When Co substituting for Hf (Co(Hf)) in monoclinic HfO2 (q = -2, 3 unpaired spins) is calculated with DFT-PBEsol, the on-site force constant of Co along the softest direction is 6.4 eV/Å², the intermediate principal value of the onsite force-constant tensor Φii of the cobalt atom is 7.8 eV/Å² and the largest eigenvalue of the on-site force-constant matrix of Co is 9.0 eV/Å².